Formula, Theory, d(Cu–N) in the adsorbate [Å]
Cu(CH3NC(CH3)NCH2) adsorbed on Al/Cu-terminated η2-CuAl(001) (axes b < c < a), rev-vdW-DF2, 1.96